4H-SiC, Y-on-C substitution, 4H polytype, C k site, charge state +3, off-site Y resembling an interstitial-vacancy pair, free-carrier scattering neglected, defect concentration 1×10²⁰ cm⁻³, directionally averaged / PBEsol (partly with r2SCAN force constants) + T-matrix and Boltzmann transport (remark: the same calculation in r2SCAN missed its lab check on dopants that give free carriers; the defect's scattering is probably a little low; from a small supercell, whose images affect the defect strongly; sensitive to a small gap between the defect's levels) / phonon thermal conductivity at 300 K with defect-induced force-constant changes but no mass difference: 151 W/(m·K)
cubic BAs (F-43m, #216), Sb-on-As substitution, neutral point defects, number density 1·10²⁰ cm⁻³ / HSE06 (partly with r2SCAN force constants) + T-matrix and Boltzmann transport (remark: the same calculation in r2SCAN missed its lab check) / lattice thermal conductivity at 300 K with defect scattering from the mass difference only: 237 W/(m·K) / phonon thermal conductivity at 300 K with defect-induced force-constant changes but no mass difference: 786 W/(m·K)